Simulation summary

* aqueous-phase reaction between NH2OH and SiH(OH)2(SiH3) forming Si(OH)2(ONH2)(SiH3) and H2, undissociated molecules at 1 mol/L in pure water, no explicit solvent: ωB97M-V/SMD//B3LYP-D4 (remark: checked against only a few measurements) Gibbs energy of reaction at 25 °C -79.6 kJ/mol, electronic energy of reaction -79.9 kJ/mol
* zinc-blende ZnTe, Si dopant on a Te site (Si_Te): DD-RSH-CAM (remark: spin-orbit coupling matters here, and is left out) transition level above valence band (+1/0) 0.22 eV, transition level below conduction band (+1/0) 2.58 eV
* arsenic vacancy near the interface between HfO2 and Ga-terminated GaAs(001), 1.8 Å into the GaAs from interface 1, the upper cation-terminated (001) face of GaAs against HfO2, at a site bonded to 4 Ga: DFT-HSE06 (remark: one site in one model; the defect moves or rebonds away from this site) net spin moment (charge state -4) 1 μB, shortest distance across the vacancy, Ga-Ga (charge state -4) 2.46 Å, largest Hirshfeld spin of one atom, on Ga (charge state -4) 0.24 μB
* cubic SrTiO3 (Pm-3m) with a 4.17% Cl fraction on the O sublattice (2.1×10²¹ cm⁻³), periodic array of neutral dopants, at the undoped r2SCAN lattice, no spin-orbit coupling: LAK on r2SCAN geometries (remark: not checked against measurements; forms that distort the whole host were lower) shift of the valence band edge on doping (aligned at the host's cores) -0.069 eV, spectral weight kept by the valence band edge 96 %, share of the valence band edge on Cl 3.1 %, shift of the conduction band edge on doping (aligned at the host's cores) 0.064 eV, spectral weight kept by the conduction band edge 89 %, share of the conduction band edge on Cl 1.0 %